| Compound | Space group | Case | Theory | Remark | Result |
|---|---|---|---|---|---|
| dissociative electron capture by gaseous BH2Br to give BHBr + H⁻ | - | - | B2GP-PLYP-D3(BJ)//ωB97X-D3(BJ) | not checked against measurements | reaction threshold energy from thermochemistry at 0 K 3.85 eV |
| Si(100)-(2×1), with one H on each dimer atom | - | C atom (in C2H5; bonded to 2 H and C, and to Si of the surface) of reacted C2H4 (turned into C2H5 (with H from the slab, on Si)), coverage 0.85 per nm² | r2SCAN on r2SCAN+rVV10 geometries | other products may be lower | atoms-in-molecules (AIM) charge on C in the ground state -0.60 e; q_Bader(C) with the core hole (hole charge included) -1.36 e; increase in the adsorbate's Bader electron population with the core hole (an overestimate of the charge transfer) 0.30 |
| appearance of H⁺ from gaseous IrH(CO)3 under electron impact (co-products: Ir(CO)3 + 2 e⁻) | - | - | CCSD(T)//ωB97X-D3(BJ) | not checked against measurements | reaction threshold energy from thermochemistry at 0 K 17.00 eV |
| 4H-SiC | P6_3mc | Li at an interstitial site, 4H phase, 1 × 10^20 cm^-3 of defects with charge +1, ignoring phonon scattering by free carriers | HSE06 (partly with r2SCAN force constants) + T-matrix and Boltzmann transport | the same calculation in r2SCAN missed its lab check on dopants that give free carriers; the defect's scattering is probably a little low | mode-averaged phonon-defect scattering rate at ν = 2 THz 0.038 ns⁻¹; mode-averaged phonon-defect scattering rate at ν = 3 THz 0.18 ns⁻¹; mode-averaged phonon-defect scattering rate at ν = 4 THz 0.57 ns⁻¹; mode-averaged phonon-defect scattering rate at ν = 6 THz 3.1 ns⁻¹; mode-averaged phonon-defect scattering rate at ν = 8 THz 17 ns⁻¹; mode-averaged phonon-defect scattering rate at ν = 12 THz 62 ns⁻¹ |
| RhSi | Pnma | (110) surface, outer planes as cut: Rh2/Si/Si/Rh2 at depths of 0.0/0.5/0.9/1.4 Å, axes: 5.6 × 3.1 × 6.4 Å | RPBE//rev-vdW-DF2 | not checked against measurements | work function φ 4.31 eV |
| gas-phase reaction WF4Cl2⁻ → WF4Cl + Cl⁻ | - | - | ωB97M-V//ωB97X-D3(BJ) | not checked against measurements | ΔE_diss(0 K) 3.02 eV |
| Si–N bond cleavage by aqueous HF2⁻ in the silicon nitride cluster model Si(NH2)2(OH)-N(SiH3)2 | - | 3 additional explicit water molecules, 1 M etchant, associative mechanism | PBE0-D3(BJ)/SMD//B3LYP-D4 | this method missed its lab check | Gibbs free energy of the fourth transition state (Si-N bond cleavage) relative to the separated reactants at 25 °C 47.4 kJ/mol; ΔG of the product complex vs. separated reactants (25 °C) -43.3 kJ/mol |
| amorphous Si3N4 with 4.3 NH2 and 4.3 NH per nm², carrying the product of N-H* + Ru(C6H6)(chd) → N-Ru(C6H6)(chd·H)* | - | reaction Ru(C6H6)(chd·H)* + H2 → RuH(C6H6)* + chd·H2, 1.16 nm² cell, gas at 10 Pa | transition-state theory on r2SCAN+rVV10 | not checked against measurements; a lower path may exist; a spin crossing wasn't calculated; its edge-sharing tetrahedra may be unusually reactive; one patch of a glass that a learned potential made; the precursor's own reaction is doubtful; the slab has a lower form; with estimated vibrations | log10 of the prefactor of the reaction from the adsorbed state in s⁻¹ at 250 °C 11.3; log k (base 10, k in s⁻¹) for the surface reaction from the adsorbed state at 250 °C 7.1 |
| gas-phase OH⁺ formation via e⁻ + WCl3(OH) → WCl3 + OH⁺ + 2e⁻ | - | - | PBE0-D3(BJ)//ωB97X-D3(BJ) | not checked against measurements | reaction threshold energy from thermochemistry at 0 K 17.04 eV |
| aqueous GeF3-SnH3 + HF reaction (Ge–Sn cleavage, GeSn cluster model) | - | 3 additional explicit water molecules, 1 M etchant, associative pathway, not the lowest path found | r2SCAN-D4/SMD//B3LYP-D4 | this method missed its lab check; rough, as a constrained structure stands in for a saddle | Gibbs free energy barrier at 25 °C (largest rise from the reactants or any preceding minimum) 159.9 kJ/mol |
| dissociative electron attachment to gas-phase CHFBrI yielding CHFI⁻ + Br | - | - | B2GP-PLYP-D3(BJ)//ωB97X-D3(BJ) | not checked against measurements | reaction threshold energy from thermochemistry at 0 K 1.21 eV |
| isolated system of one neutral carbon atom and one neutral neon atom | - | lowest-energy state found, zero impact parameter, as a function of c.m. collision energy | scalar-relativistic MP2 | not checked against measurements | minimum approach distance at an energy of 1 eV 1.685 Å; minimum approach distance at an energy of 3 eV 1.361 Å; minimum approach distance at an energy of 10 eV 1.035 Å; minimum approach distance at an energy of 30 eV 0.807 Å; minimum approach distance at an energy of 100 eV 0.594 Å; minimum approach distance at an energy of 300 eV 0.4198 Å |